First-principles data

| compound | method | remark | log10 of the forward rate constant in s⁻¹ (200 °C) | log10 of the forward rate constant in s⁻¹ (300 °C) | log10 of the forward rate constant in s⁻¹ (400 °C) | log10 of the backward rate constant in s⁻¹ (300 °C, per site at unit coverages) |
|---|---|---|---|---|---|---|
| *Mo(NO) → *Mo + *NO on Mo(111) | harmonic transition-state theory on optB88-vdW//rev-vdW-DF2 | the same calculation in rev-vdW-DF2 missed its lab check on barriers; only an estimate, as no saddle converged | 10.2 | 10.7 | 11.0 | 8.8 |
| dissociation step *CH2CH(C)C(CCH)CHC → *CH2CHC(CCH)CHC + *C on the (10-15) facet of Ru | harmonic transition-state theory on rev-vdW-DF2 | this method missed its lab check on barriers | 7.8 | 8.9 | 9.6 | -0.9 |